First-principles data

vacuum-separated HfO₂ (201) slab containing 12 cation planes and constructed from the antipolar orthorhombic structure (space group Pbca), indexed on a 10.0 × 5.2 × 5.0 Å cell, bare
functional: one-shot HSE06 on r2SCAN+rVV10 orbitals and geometries
remark: this method missed its lab check; the k-mesh can miss a band edge
ionisation energy (from the bulk band edge, mean of both faces): 7.19 eV

freestanding Hf₀.₅Zr₀.₅O₂ membrane with (011) faces and 8 cation layers, derived from the polar oIII polymorph (Pca2_1), polar axis c, Hf and Zr in alternate planes, with 2 × (OH⁻ added on the positive face and H⁺ added on the negative face) per 37 Å² cell
functional: r2SCAN+rVV10
remark: not checked against measurements; sensitive to the arrangement of H; the k-mesh can miss a band edge
ionisation energy (polarization's positive face): 6.09 eV
ionisation energy (polarization's negative face): 5.24 eV
electron affinity (polarization's positive face): 2.22 eV
electron affinity (polarization's negative face): 1.37 eV
calculated band gap (counting any surface states): 3.87 eV

free-standing ZrO₂ slab (parent phase: monoclinic P21/c, orientation: (111), cation layers: 6), bare
functional: r2SCAN+rVV10
remark: the same calculation in HSE06 missed its lab check; the k-mesh can miss a band edge
ionisation energy (from the bulk band edge, mean of both faces): 7.23 eV